Simulation summary

Formula & System & Theory & Remark & Binding energy (positive if bound) relative to 4 separate atoms of interstitial H 7.0 Å into the 4H-SiC (Fermi level at the CBM of 4H-SiC) [eV] \\
\hline
a Si vacancy with added 4 H near the interface of SiO2 on the polar faces of 4H-SiC & 0.7 Å into the 4H-SiC from interface 1, the Si face, (0001), of 4H-SiC against SiO2 & r2SCAN & one site in one model; not checked against measurements & 9.03 \\